Within DD-r2SCAN, a complex of a boron-for-carbon substitution and a silicon-site vacancy in 4H-SiC (C_h–Si_k site pair, total magnetization 1 μ_B (q = -2) and 0 μ_B (q = -3)) (remark: the same atoms are lower as another defect; such values missed their lab check) is found to have a relaxation energy (charge -2, from the geometry of charge -3) of 0.34 eV, a Huang Rhys factor (charge -2, from the geometry of charge -3) of 4.7, an effective phonon energy (charge -2, along the -2/-3 configuration coordinate) of 64 meV, a relaxation energy (charge -3, from the geometry of charge -2) of 0.37 eV, a Huang Rhys factor (charge -3, from the geometry of charge -2) of 4.8 and an effective phonon energy (charge -3, along the -2/-3 configuration coordinate) of 68 meV.
Within LAK + Landauer transport, interstitial F at a high-Σ asymmetric grain boundary in bcc Mo (Σ75, (3 -4 0)/(2 -11 10), 52.2°) (MLFF-screened site, rank 92 out of 129 counting from the most stable, areal solute concentration 0.67 atoms/nm²) (remark: the same calculation in r2SCAN missed its lab check on pure metals' clean boundaries) is found to have a specific resistance added to the clean boundary's of 0.086 fΩ m², a specific resistance of 1.08 fΩ m², a mean electron reflection probability (incident from the (3 -4 0) grain) of 55.6 %, a mean electron reflection probability (incident from the (2 -11 10) grain) of 54.9 % and a Landauer conductance per area of 0.5089 ×10¹⁵ S/m².
Within HSE06 on r2SCAN geometries, interstitial Rh in amorphous Nb2O5 (energetically preferred site of each cell, arithmetic mean over cells) (remark: not checked against measurements; a learned potential made the glass) is found to have a transition level above valence band (+3/+1) of 2.82 eV and a transition level above valence band (+1/-1) of 3.56 eV.
An In atom (bonded to 5 O at 2.06 to 2.18 Å) in amorphous In-Ga mixed oxide with a molar In-to-Ga ratio of 2:1 (melt-quench model no. 6, without defects) was studied in DFT-r2SCAN (remark: such values missed their lab check, which had only other elements; a learned potential made the glass), where its quadrupole coupling C_Q of ¹¹⁵In equals -175 MHz and its field-gradient asymmetry η equals 0.82.
The band of the O-H stretch of OH bonded to two Zr (4 modes per cell) on hydroxylated monoclinic ZrO2(001) slab carrying 7.5 bridging OH groups per square nanometer (supercell cross-section 1.1 nm²) was studied in HSE06-D3(BJ), where its mean length of the stretching bonds equals 0.957 Å.
Within RPBE on r2SCAN geometries, a PKA on the N sublattice of hexagonal GaN (space group P63mc) (wurtzite phase, primary knock-on atom with 4 Ga nearest neighbors, 192-atom simulation cell, T = 0 K, initial velocity along [-0.79 -0.21 1 -0.34], 40° from the vector to a nearest neighbor, aimed 1.2 Å wide of the Ga atom 1.5 Å ahead, one 42.8 eV recoil event) (remark: not checked against measurements) is found to have an energy stored in the relaxed damage of 7.57 eV.
Within DFT (LDA), La- and H-doped o-HfO2 (Pca2₁), La on 3.12% of cation sites and H on 1.56% of anion sites (at zero stress, one Hf31LaO63H SQS realization, spatially uniform switching, roles of polar and spacer layers exchanged) (remark: the same calculation in r2SCAN+rVV10 missed its lab check; another path to the same state is lower; real films switch at far lower fields) is found to have an intrinsic coercive field from the path's steepest slope (forward) of 21.4 MV/cm and an intrinsic coercive field from the path's steepest slope (backward) of 19.5 MV/cm.
Within TASK, interstitial chlorine near the interface between amorphous HfO2 and the underlying amorphous In3GaZn2O8 (0.3 Å inward from interface 2 in amorphous In3GaZn2O8, bonded to 1 O + 1 Zn at q = +1 and to 2 Hf + 1 Zn at q = -1) (remark: one site in one model; the glass itself may hold the carrier; includes a wider rearrangement of the stack; the defect moves or rebonds away from this site; not converged with the cell's size; the same calculation in HSE06 missed its lab check) is found to have a transition level above valence band of amorphous In3GaZn2O8 (+1/-1) of 0.31 eV.
A complex of an aluminum-for-zirconium substitution and hydrogen at an interstitial site in ordered Hf0.5Zr0.5O2 (space group Pc) (ferroelectric orthorhombic phase with alternating (001) planes of Hf and Zr, q = +1, S = 1/2, near-C1 symmetry) was studied in DD-PBE0 on HSE06 geometries (remark: a lower, rearranged state exists), where its net spin on all the Al atoms equals 0.00 electrons, its net spin on all the H atoms equals 0.00 electrons, its net spin on all the Hf atoms equals -0.01 electrons, its net spin on all the O atoms equals 1.03 electrons and its net spin on all the Zr atoms equals -0.02 electrons.
A Mo atom (bonded to 1 Ti at 2.59 Å, 10 Mo at 2.61 to 3.20 Å and 1 Si at 2.88 Å; bonded to the added Ti; in the electrode's outer plane) at Ti on Si's site (2.5 Å into the amorphous SiO2 from the electrode's outer plane) in a stack of amorphous SiO2 between Mo(110) electrodes with 1.8 more O per nm² was studied in LAK ΔSCF on r2SCAN geometries (remark: atoms' shifts narrowly missed their lab check; one small model of the interface; the stack has a lower, rebuilt form; includes a wider rearrangement of the stack), where its core-level Mo 3d binding-energy shift (relative to the same atom without the defect) equals -0.26 eV.
Within r2SCAN+rVV10//rev-vdW-DF2, the CCCH2CHC(O)O + O → CCCH2CC(O)O + OH reaction with all species adsorbed on Ir(100) (remark: the same calculation in rev-vdW-DF2 missed its lab check) is found to have an activation barrier from the separately adsorbed reactants of 1.42 eV.
A Sn atom (in Br3Sn; bonded to 3 Br, and to 2 O of the surface) of the adsorbed product of the step O-H* + SnBr4 → O-SnBr3* + HBr on hydroxyl-terminated wurtzite ZnO(0001) with bridging OH at a surface density of 5.6 nm⁻² (adsorbed at an areal density of 0.92/nm²) was studied in r2SCAN+rVV10 (remark: the slab has an unscreened polarization field; the product may have lower forms), where its shortest bond length Sn-Br equals 2.46 Å, its longest bond length Sn-Br equals 2.80 Å, its shortest bond length Sn-O (to the surface) equals 1.90 Å, its longest bond length Sn-O (to the surface) equals 2.00 Å and its height above the adsorbate-free surface's top heavy atom equals 1.5 Å.